Simulation summary

HSE06-D3(BJ)//r2SCAN+rVV10 gives the reaction WF6 → WF5* + F* at a full inhibitor layer of acetylacetone (enol) (bound by Hacac + NH2* → C5H7O2* + NH3; 3.4 per nm²) on amorphous Si3N4, surface groups: 4.3 NH2/nm² + 4.3 NH/nm² (1.16 nm² cell) (remark: not checked against measurements; its edge-sharing tetrahedra may be unusually reactive; one patch of a glass that a learned potential made; the slab has a lower form) a reaction energy before product desorption, relative to the separated reactants of 0.26 eV. optB88-vdW//rev-vdW-DF2 gives the reaction Ir(CH2CHCHCH2)(Cp)* → Ir(CH2CHCHCH2)* + (Cp)* on Ir(111) (remark: this method puts whole depositions too far uphill) a reaction energy E_rxn, non-interacting separate adsorbates of -2.86 eV. RPBE//rev-vdW-DF2 gives CCC* → C2* + C* on Ru(10-11) (remark: not checked against measurements) a reaction energy E_rxn, non-interacting separate adsorbates of -0.59 eV. rev-vdW-DF2//r2SCAN+rVV10 gives the ligand transfer F* + Zn(C2H5)2 → C2H5* + ZnF(C2H5), which hands C2H5 to a top Ga atom (originally bonded to 3 F and 2 O) on fluorinated β-Ga2O3(010), with 11.6 F per nm² (1.37 nm² cell) (remark: not checked against measurements; the product has a lower form; the surface is metastable, as it has a lower form) an energy of the separated products relative to the separated reactants of 0.22 eV and an energy of the desorbed gaseous product relative to its adsorbed state of 1.84 eV. optB88-vdW//r2SCAN+rVV10 gives the reaction PCl3 → PCl2* + Cl* on clean silicon (100) surface with p(2×2) ordering of buckled dimers (1.18 nm² cell) (remark: not checked against measurements) a reaction energy before product desorption, relative to the separated reactants of -3.13 eV. rev-vdW-DF2//r2SCAN+rVV10 gives the reaction APTES → SiC9H23NO3(H)* (in which the surface's O-H bond parts, with what it took from the surface in brackets; APTES = (3-aminopropyl)triethoxysilane) on amorphous SiO2 with 4.1 OH/nm² (1.45 nm² cell) (remark: not checked against measurements; one patch of a glass that a learned potential made; the slab has a lower form) a reaction energy before product desorption, relative to the separated reactants of -1.92 eV. RPBE//rev-vdW-DF2 gives splitting of chemisorbed SiF3 into adsorbed SiF2 and a fluorine adatom on Si-terminated WSi2(112) with the tetragonal structure (remark: not checked against measurements) a reaction energy E_rxn, non-interacting separate adsorbates of 0.12 eV. RPBE//r2SCAN+rVV10 gives the reaction Et* → CH2=CH2* + H* (ligand's decomposition on a metal; following C2H6 → Et* + H) on uncovered Mo(110) surface (1.12 nm² cell) (remark: not checked against measurements) a Δ_rE of 0.01 eV and a reaction energy for forming the product at the most favourable site found of -0.44 eV.